DFT results

According to GGA-PBEsol, ordered AlAs0.5Sb0.5(11-20) surface in P3m1, trigonal (6.3 Å thick) has an electron affinity χ of 4.56 eV.